Calculated properties

We ran DFT (r2SCAN) on PrZn5 (P6/mmm) and found that its unscreened plasma energy of free electrons is 4.47 eV, its least unscreened plasma energy over polarisations is 4.17 eV, its lowest plasmon is 12.70 eV, its sunlight absorbed by an opaque piece is 41 %, its daylight through a 10 nm film is 17 % and its width of hyperbolic range is 0.00 eV.
When Ba₂Ir₃CuSn₄ (P4̄m2) is calculated with DFT (r2SCAN), the plasma frequency is 3.61 eV, the rms Fermi velocity is 4.14 ×10⁵ m/s, the resistivity times mean free path is 16.7 ×10⁻¹⁶ Ω m², the lowest plasma frequency is 1.96 eV, the highest plasma frequency is 4.19 eV and the resistivity times mean free path along best axis is 12.5 ×10⁻¹⁶ Ω m².
When Nb₁₄MoZn (P4/mmm) is calculated with DFT (r2SCAN), the volume is 17.7 Å³ per atom.
When Ni₂Ru₂Rh (C2/m) is calculated with DFT (r2SCAN), the states at the Fermi level is 1.06 per eV per atom.